DFT results

Pd$_{3}$P$_{2}$S$_{8}$ [P$\bar{3}$m1, No. 164] by r2SCAN => hole effective mass (harmonic mean over directions) 1.230 m_e
ordered Mg$_{0.5}$Zn$_{0.5}$Cl$_{2}$ [C2/m, No. 12], biaxially strained by -0.8% in the (100) plane by PBEsol+D3 (remark: doubtful) => hole effective mass (harmonic mean over directions) 1.248 m_e
NaLaSn$_{2}$O$_{6}$ [P4/mmm, No. 123] by PBE (remark: doubtful) => hole effective mass (harmonic mean over directions) 1.992 m_e
Al$_{3}$As$_{2}$Sb [P3m1, No. 156], cell parameters taken from Ga$_{3}$As$_{2}$Sb by PBEsol => hole effective mass (harmonic mean over directions) 0.231 m_e, polycrystalline shear modulus in the Voigt-Reuss-Hill approximation 34.98 GPa, E$_{Hill}$ 89.62 GPa, elastic stiffness c11 120.8 GPa, elastic stiffness c12 43.91 GPa
AuInCl4 [C2/m], at 0.5 GPa by PBE+D3(BJ) (remark: doubtful) => hole effective mass (harmonic mean over directions) 3.215 m_e
Mg$_{2}$SnSiN$_{4}$ [I$\bar{4}$, No. 82], biaxially strained by -1.5% in the (100) plane by LDA (remark: doubtful) => hole effective mass (harmonic mean over directions) 0.999 m_e
Sr$_{2}$ZrTiO$_{6}$ [Fm$\bar{3}$m, No. 225], cell parameters taken from Ba$_{2}$ZrTiO$_{6}$ by PBE (remark: doubtful) => hole effective mass (harmonic mean over directions) 1.286 m_e
MnS [R$\bar{3}$m, No. 166] by MS2 => hole effective mass (harmonic mean over directions) 0.310 m_e, maximum local spin moment 4.130 μ_B [expt.: MnS (α, Fm-3m): ordered moment 5 μB (for Mn, 4.2 K)]
AlInGa2O6 [R3] by r2SCAN => hole effective mass (harmonic mean over directions) 1.698 m_e
Sr2ZrSnO6 [I4/m], +2% biaxial strain in the (110) plane by PBE+SOC (remark: doubtful) => hole effective mass (harmonic mean over directions) 2.005 m_e
Al$_{3}$PAs$_{2}$ [P3m1, No. 156] by PBE+D3(BJ) => hole effective mass (harmonic mean over directions) 0.279 m_e, polycrystalline shear modulus in the Voigt-Reuss-Hill approximation 43.81 GPa, E$_{Hill}$ 110.5 GPa, elastic stiffness c11 144.0 GPa, elastic stiffness c12 48.04 GPa
NaCuS [P4/nmm, No. 129], biaxially strained by +3% in the (001) plane by r2SCAN => hole effective mass (harmonic mean over directions) 0.552 m_e, E$_{strain}$ 8.095 meV per atom, mean biaxial stress (tension positive) 2.538 GPa